{"compound": "trigonal ZrMoS2Te2", "space_group": "P3m1", "system": "neutral S vacancy (next to 3 Mo), 24-atom cell", "method": "r2SCAN", "average DOS within approximately ±0.4 eV of the Fermi level [states/eV per atom]": 0.488}
{"compound": "V2W3N5", "space_group": "Cm", "system": "Cr substituting for W (site 2 of 3), 1 in 9", "method": "LDA", "average DOS within approximately ±0.4 eV of the Fermi level [states/eV per atom]": 0.491, "spin polarisation in the vicinity of the Fermi level [%]": 3.96, "total magnetic moment per cell [μ_B]": 1.96, "max. atomic spin moment m_s [μ_B]": 1.712}
{"compound": "Ba2AgZn3In4", "space_group": "P-4m2", "system": "neutral Ba-on-In antisite (site 2 of 3), 30-atom cell", "method": "r2SCAN", "average DOS within approximately ±0.4 eV of the Fermi level [states/eV per atom]": 0.513}
{"compound": "tetragonal CrCo2GaC", "space_group": "P4/mmm", "system": "neutral C vacancy, 30-atom cell", "method": "HSE06", "average DOS within approximately ±0.4 eV of the Fermi level [states/eV per atom]": 0.286, "spin polarisation in the vicinity of the Fermi level [%]": -7.68, "total magnetic moment per cell [μ_B]": 33.88, "max. atomic spin moment m_s [μ_B]": 2.640}
{"compound": "rhombohedral Zr3NbS8", "space_group": "R-3m", "method": "GFN1-xTB (tight binding)", "average DOS within approximately ±0.4 eV of the Fermi level [states/eV per atom]": 0.706}
{"compound": "hexagonal Sr2NiCuSb2", "space_group": "P-6m2", "system": "neutral Ni vacancy, 24-atom cell", "method": "PBEsol", "remark": "doubtful", "average DOS within approximately ±0.4 eV of the Fermi level [states/eV per atom]": 0.440}
{"compound": "orthorhombic ScZnSn", "space_group": "Pnma", "system": "neutral Zn vacancy, 24-atom cell", "method": "HSE06", "average DOS within approximately ±0.4 eV of the Fermi level [states/eV per atom]": 0.410}
{"compound": "L12 TiPt3", "system": "Pt-site Y, 1 in 24", "method": "LDA", "average DOS within approximately ±0.4 eV of the Fermi level [states/eV per atom]": 0.740}
{"compound": "Heusler TiCo2Si", "method": "PBEsol", "average DOS within approximately ±0.4 eV of the Fermi level [states/eV per atom]": 0.577, "spin polarisation in the vicinity of the Fermi level [%]": -3.70, "max. atomic spin moment m_s [μ_B]": 0.963}
{"compound": "rock-salt HfN", "space_group": "Fm-3m", "system": "Li substituting for Hf, 12.5% Li", "method": "BLYP", "average DOS within approximately ±0.4 eV of the Fermi level [states/eV per atom]": 0.217}
{"compound": "Ta2NbWS8", "space_group": "P-6m2", "system": "neutral S vacancy (site 3 of 4), 36-atom cell", "method": "r2SCAN", "average DOS within approximately ±0.4 eV of the Fermi level [states/eV per atom]": 0.436}
{"compound": "monoclinic Pt2SSe2Te", "space_group": "Cm", "method": "r2SCAN", "average DOS within approximately ±0.4 eV of the Fermi level [states/eV per atom]": 0.192}